formula  system  functional  remark  O 1s BE shift (initial state only) vs. mean O BE of the defect-free film [eV]  initial-state ΔBE(O 1s) vs. the same atom without the defect [eV]
low-density amorphous structure of InGaZnO₄ at 5.53 grams per cubic centimetre  O atom (bonded to 1 In, 1 Ga and 1 Zn; 2.67 Å from the defect) at an O vacancy (charge +2; the missing O was bonded to 1 In and 2 Ga; nearest metals In at 2.1 Å, Ga at 2.6 Å, Ga at 2.6 Å, In at 3.3 Å and Zn at 3.4 Å)  r²SCAN  not checked against measurements; a learned potential made the glass; without the cell's charged background, about 0.2 eV higher per unit of positive charge; with the core hole its sign may differ  -0.11  0.04